Computed values

r2SCAN+rVV10 run on CoGe₃La [I4mm], (100)-oriented surface, 4.3 Å thin film finished: surface energy σ = 1.31 J/m^2
r2SCAN run on Cs2MnF2Cl4 [I4/mmm] finished: largest atomic spin magnetic moment = 2.675 μB
r2SCAN-L run on MoSi₆TaW [I4mm], neutral tantalum on the tungsten site, 36-atom supercell finished: near-Fermi-level density of states (DOS, window half-width ≈ 0.4 eV) = 0.219 states/eV per atom
r2SCAN run on O₄SbSc [I4₁md], neutral scandium vacancy, 24-atom supercell finished: cell spin magnetic moment = 3 μB, largest atomic spin magnetic moment = 0.705 μB
r2SCAN run on Cu₄HfTe₆Zr [Cm] (remark: doubtful: it includes the strain energy of another functional's geometry) finished: alloy formation enthalpy from the C2/m parent compounds Cu₂HfTe₃ and Cu₂ZrTe₃ = 0.167 meV/atom
HSEsol run on AlNiYb [P6̄2m], (101̄0)-oriented surface, 5.7 Å thin film (remark: doubtful: it includes the strain energy of another functional's geometry) finished: surface energy σ = 1.17 J/m^2
vdW-DF2 run on HgMgSe₄Zn₂ [I4̄] (remark: doubtful: it includes the strain energy of another functional's geometry) finished: E_f = -0.68 eV per atom
WC run on Au₅Pd₂Zn [Pbam], lithium atom occupying a gold lattice site (site 2 of 3), x_Li = 10% finished: near-Fermi-level density of states (DOS, window half-width ≈ 0.4 eV) = 0.261 states/eV per atom
TM run on CsI₄ [P2₁/c], (001)-oriented surface, 20.4 Å thin film (remark: doubtful: it includes the strain energy of another functional's geometry) finished: surface energy σ = 0.11 J/m^2
PBEsol run on Co₂CuMo [I4/mmm] (remark: doubtful: it relaxed to a cell whose proportions differ from the given one's by over 8%) finished: volume = 11.5 Å³ per atom
PBEsol run on Cd₃MnNiZn₃ [Amm2] finished: magnetization M = 0.41 μB per atom
HSE12s run on Se₅Sn [C2/m], 2D slab, 2-layer finished: theoretical VBM–CBM gap = 1.00 eV
PBEsol run on Au₂CaSi₂ [I4/mmm], neutral calcium vacancy, 25-atom supercell, referenced to the pure elements finished: defect formation enthalpy ΔH_f = 3.60 eV
TM run on Bi₂CuPd₉ [P4/mmm], nickel atom occupying a palladium lattice site (site 4 of 4), 1-in-18 replacement finished: near-Fermi-level density of states (DOS, window half-width ≈ 0.4 eV) = 0.655 states/eV per atom, near-E_F spin polarization = -12.84 %, cell spin magnetic moment = 1.314 μB, largest atomic spin magnetic moment = 0.583 μB
r2SCAN run on Ti4Ni7Ge6 [Im-3m], Mn substituting for Ni (6-fold site), 1 in 14 finished: ΔE_sub = 0.26 eV
r2SCAN+D4 run on MgHg4Te5 [R3m], (010) surface, 4.6 Å film (remark: doubtful: it includes the strain energy of another functional's geometry) finished: surface energy σ = 0.23 J/m^2